DFT results

We ran r2SCAN+D3(BJ) on hafnium tantalum platinum sulfide (HfTa2Pt2S10) in C2/m (biaxially strained by -0.75% in the (100) plane) and found that its average volume per atom is 20 A^3/atom.